{"compound": "corundum (alumina)", "system": "P atom occupying an Al lattice site, charge -3, spin 1/2, about C1 symmetry, nucleus: O with 4 Al at 1.79 to 2.02 Å, 2.78 Å from the atom with the most spin", "method": "DFT-HSE06", "remark": "this charge is never the stable one", "net p spin on the atom (in its PAW sphere) [electrons]": 0.020}
{"compound": "AlMe3 adsorbed on bare β-Mo2N(001)", "system": "coverage 0.69 per nm², intact", "method": "vdW-DF2", "remark": "the surface is metastable, as it has a lower form", "shortest bond from adsorbate Al to surface Mo [Å]": 2.67}
{"compound": "dissociation of an isolated SiCl(NH2)3 molecule into Si(NH2)3 and Cl⁻ upon capture of a free electron", "method": "CCSD(T)//ωB97X-D3(BJ)", "remark": "not checked against measurements", "thermochemical threshold energy at 0 K [eV]": 1.60}
{"compound": "beta-Ga2O3", "space_group": "C2/m", "system": "Sb migration by the interstitial mechanism, path: the lowest for long-range travel along one line, charge +3", "method": "DFT-PBEsol", "remark": "a rival form or path lies close; not checked against measurements", "lowest principal value of the saddle's elastic dipole less the ground state's orientation average (positive if it expands the crystal) [eV]": -2.5, "middle principal value of the saddle's elastic dipole less the ground state's orientation average (positive if it expands the crystal) [eV]": 9.2, "highest principal value of the saddle's elastic dipole less the ground state's orientation average (positive if it expands the crystal) [eV]": 17.3}
{"compound": "the aqueous cleavage of the Ge-H bond of GeH(GeH3)2-H (a cluster model of germanium) by HF", "system": "2 further explicit waters, etchant at 1 mol/L, direct path with no adduct", "method": "r2SCAN-D4/SMD//B3LYP-D4", "remark": "this method missed its lab check; ωB97M-V's barriers for Ge and SiGe are far above those from measured etch rates", "Gibbs energy barrier at 25 °C (largest rise from the reactants or any minimum reached first) [kJ/mol]": 136.1, "log10 of the Eyring rate per bond in s⁻¹ (25 °C, 1 mol/L of etchant)": -11.0}
{"compound": "gaseous HfCl3I", "system": "name: trichloroiodohafnium", "method": "ωB97M-V//ωB97X-D3(BJ)", "Hf 5d share of the extra electron's orbital in the relaxed anion [%]": 61, "Hf 6s share of the extra electron's orbital in the relaxed anion [%]": 16, "Cl 3p share of the extra electron's orbital in the relaxed anion [%]": 8, "I 5p share of the extra electron's orbital in the relaxed anion [%]": 5, "share of the extra electron's orbital in the relaxed anion that lies outside the free atoms' occupied shells [%]": 10, "root-mean-square radius of the extra electron's orbital in the relaxed anion [Å]": 1.8}
{"compound": "PdMg2Sr", "space_group": "Cmcm", "system": "r2SCAN structure, axes a < c < b", "method": "LAK + Boltzmann transport with a constant mean free path", "remark": "not checked against measurements", "transverse orbital magnetoresistance Δρ/ρ (averaged over three axes, with field times mean free path at 100 T nm) [%]": 3.3, "transverse orbital magnetoresistance Δρ/ρ (averaged over three axes, with field times mean free path at 1000 T nm) [%]": 67, "longitudinal orbital magnetoresistance Δρ/ρ (averaged over three axes, with field times mean free path at 100 T nm) [%]": 1.3, "longitudinal orbital magnetoresistance Δρ/ρ (averaged over three axes, with field times mean free path at 1000 T nm) [%]": 18}
{"compound": "β-Si3N4(0001) slab terminated by 6.0 NH2 and 6.0 NH per square nanometer of surface", "system": "surface N atom (bonded to 2 H and Si, and to Hf of the adsorbate; 0.2 Å above the adsorbate-free surface's top heavy atom) beside the adsorbed product of the step N-H* + Hf(OtBu)4 → N-Hf(OtBu)3* + tBuOH, coverage 0.67 per nm²", "method": "r2SCAN ΔSCF on r2SCAN+rVV10 geometries", "remark": "its lab check passed, but had no case like this; the product may have lower forms", "core-level N 1s binding energy (from the vacuum level of the adsorbate-free surface, calibrated to one measured line) [eV]": 402.64, "core-level N 1s binding-energy shift (relative to the substrate's own line) [eV]": 2.22, "initial-state part of the N 1s shift (relative to the substrate's own line) [eV]": 1.47, "final-state (screening) part of the N 1s shift (relative to the substrate's own line) [eV]": 0.75}